Computed values

According to RS-DDH, tetragonal ordered In$_{0.5}$Ga$_{0.25}$Al$_{0.25}$Sb (P$\bar{4}$m2) has a calculated widest gap near the Fermi level of 0.449 eV and a calculated gap between filled and empty levels of 0.449 eV. At the HSE06 level, a monoclinic BiScO$_{3}$(100) slab (P2$_{1}$/c) (film 13.0 angstroms in thickness) shows an ionization potential of 6.46 eV. At the r2SCAN+D3(BJ)-ATM level, a trigonal Zn$_{2}$BaSb$_{2}$(11$\bar{2}$0) slab (P$\bar{3}$m1) (film 6.8 angstroms in thickness) shows an ionization potential of 3.58 eV. At the optPBE-vdW level, the neutral aluminum vacancy (site 1 of 5) in tetragonal Al$_{7}$CuY$_{2}$ (P4mm) (30 atoms/cell) shows a density of states within about 0.4 eV of the Fermi level of 0.340 states/eV per atom. At the HSE06 level, a (110) film of PdCoTiZr (~8 Å thick, indexed on the ordered crystal's axes, outermost Co replaced by Fe) shows a calculated band gap of 0.00 eV. At the EV93 level, trigonal TlSbTeO$_{6}$ (P312) shows a calculated smallest direct gap of 2.341 eV. According to MS0, tetragonal ZnRh$_{3}$Nb$_{2}$ (P4/mmm) has a density of states within about 0.4 eV of the Fermi level of 0.746 states/eV per atom. According to r2SCAN+D3(BJ)-ATM+SOC, an orthorhombic Sc$_{3}$SiSe$_{2}$(010) slab (Immm) (film 10.8 angstroms in thickness) has a work function of 3.50 eV. According to optB88-vdW, orthorhombic SnPtTe (Pca2$_{1}$) has a density of states within about 0.4 eV of the Fermi level of 0.175 states/eV per atom. At the PBEsol level, a neutral Nb-on-Ta antisite (site 1 of 2) in Ta3NbW4 (Pmmm) (32-atom cell) shows a density of states within about 0.4 eV of the Fermi level of 0.724 states/eV per atom. At the PET-OMat-S (machine-learned potential) level, monoclinic ordered Ga$_{0.4}$Al$_{0.1}$In$_{0.5}$P$_{0.4}$Sb$_{0.6}$ (Cm) shows a shear modulus (Hill average) of 27.20 GPa, a Young's modulus (Hill average) of 68.63 GPa, a highest zone-centre vibration of the computed cell of 328.5 cm⁻¹, an energy of mixing from Ga2Al3P2Sb3 and Ga2In3P2Sb3 in the R3m structure of -0.817 meV/atom, a Poisson's ratio (Hill average) of 0.262 and a Vickers hardness (empirical estimate) of 4.107 GPa. At the HSE06 level, the neutral scandium vacancy in trigonal Sn$_{3}$Pt$_{2}$Sc$_{3}$ (P31m) (24-atom cell, chemical potentials of the pure elements) (remark: doubtful: it includes the strain energy of another functional's geometry) shows a defect formation energy of 2.67 eV. According to mBEEF, the neutral tellurium vacancy (site 4 of 5) in rhombohedral InSb$_{3}$SeTe$_{5}$ (R3m) (40-atom cell, chemical potentials of the pure elements) (remark: doubtful: it includes the strain energy of another functional's geometry) has a defect formation energy of 1.22 eV. According to PBEsol+DMFT, tetragonal Pb$_{2}$Ru (P4/mmm) has a calculated band gap of 0.00 eV. According to TASK, a boron atom occupying a carbon lattice site in rhombohedral MgK$_{2}$C$_{2}$O$_{6}$ (R$\bar{3}$m) (1-in-8 replacement) has a net spin moment of the cell of 0.998 μB and a largest spin moment on one atom of 0.254 μB. At the HSE06 level, a (110) film of MgZr2Pt (about 12 Å thick) shows a density of states within about 0.2 eV of the Fermi level of 0.494 states/eV per atom. According to vdW-DF-cx, a nickel atom occupying an indium lattice site (6-fold site) in trigonal In$_{3}$Pd$_{2}$ (P$\bar{3}$m1) (1-in-18 replacement) (remark: doubtful: it includes the strain energy of another functional's geometry) has a substitution energy of 1.72 eV. According to r2SCAN, tetragonal In$_{2}$Ba$_{3}$O$_{5}$Cl$_{2}$ (I4/mmm) has a calculated widest gap near the Fermi level of 2.181 eV and a calculated gap between filled and empty levels of 2.181 eV. According to WC, L12 GaFe$_{3}$ has a density of states within about 0.4 eV of the Fermi level of 0.699 states/eV per atom, a spin polarisation near the Fermi level of -8.90 % and a largest spin moment on one atom of 2.242 μB. Experimentally, GaFe3 (Fm-3m) has an ordered moment of 2.18 μB (for Fe, 298 K, site D). According to r2SCAN, the (100) surface of Na5H4F (C2/m) (9.7 Å film) has an electron affinity of 1.78 eV. According to PBEsol, hexagonal Ti$_{4}$C$_{3}$As (P6$_{3}$/mmc) has a density of states within about 0.4 eV of the Fermi level of 0.362 states/eV per atom, a shear modulus (Hill average) of 119.0 GPa, a Young's modulus (Hill average) of 300.9 GPa, an elastic constant C11 of 335.4 GPa, an elastic constant C12 of 149.3 GPa and an elastic constant C13 of 151.1 GPa. At the r2SCAN+SOC level, InGa2Te4 (I-42m) shows a density of states within about 0.2 eV of the Fermi level of 0.344 states/eV per atom. At the LDA level, the neutral silicon vacancy in hexagonal Mo$_{2}$CSi (P$\bar{6}$m2) (36 atoms/cell) shows a density of states within about 0.4 eV of the Fermi level of 0.558 states/eV per atom. According to HSE06, a neutral Ba vacancy (15-fold site) in Ba3Ga2 (P4/mbm) (40-atom cell) has a density of states within about 0.4 eV of the Fermi level of 0.912 states/eV per atom. At the PBEsol level, trigonal Mg$_{6}$Ca$_{3}$Sb$_{2}$PAs$_{3}$ (P31m) shows a volume of 24.2 Å³ per atom. According to r2SCAN, a monoclinic Zn$_{2}$Au$_{2}$Pd$_{5}$(010) slab (C2/m) (film 4.0 angstroms in thickness) has a mean distance to the nearest neighbour of 2.603 Å, a distance between the film's outermost nuclei of 2.317 Å and a shortest distance between two atoms of 2.543 Å. According to PBEsol, a platinum atom occupying a palladium lattice site in tetragonal Al$_{4}$Pd$_{4}$Ca$_{3}$ (I$\bar{4}$2m) (1-in-12 replacement) has a substitution energy of -0.55 eV. According to SevenNet-0 (machine-learned potential), orthorhombic PtCo$_{5}$Mn$_{6}$ (Immm) has an energy of formation of -0.05 eV per atom. At the mBEEF level, the neutral arsenic vacancy (site 3 of 7) in triclinic Al$_{2}$GaIn$_{4}$As$_{7}$ (P1) (28-atom cell, chemical potentials of the pure elements) (remark: doubtful: it includes the strain energy of another functional's geometry) shows a defect formation energy of 3.86 eV. According to HSE06, a tetragonal AlRh$_{2}$Ta(100) slab (I4/mmm) (film 6.1 angstroms in thickness) (remark: doubtful: it includes the strain energy of another functional's geometry) has a surface energy of 2.63 J/m². At the PBEsol level, ZnW8N9 (R3m) (far pair) (remark: doubtful: the average over energy may be far from the value at the Fermi level itself, and can even change the other way) shows a density of states within about 0.4 eV of the Fermi level of 0.430 states/eV per atom. At the SOGGA level, a tantalum atom occupying an yttrium lattice site (3-fold site) in orthorhombic GaIr$_{2}$Y$_{5}$ (Fmmm) (1-in-20 replacement) shows a density of states within about 0.4 eV of the Fermi level of 0.946 states/eV per atom.